Within RPBE//r2SCAN+rVV10, a neutral P atom on N's site in clean InN(0001)-2×2 with In adatoms (1.30 nm² cell) (remark: r2SCAN+rVV10 missed its lab check; its electronic state is in doubt) is found to have a subsurface segregation energy from layer 6 to layer 2, negative if favored of -0.62 eV.

Within HSE06-D3(BJ)//r2SCAN+rVV10, a neutral Mg atom on Ga's site in clean (2×2)-reconstructed GaAs(111)B surface (1.66 nm² surface cell) (remark: r2SCAN+rVV10 missed its lab check; may include the trapping of the dopant's carrier) is found to have a subsurface segregation energy from layer 6 to layer 2, negative if favored of -0.24 eV and a segregation energy from the sixth to the fourth atomic layer, negative if favourable of -0.09 eV.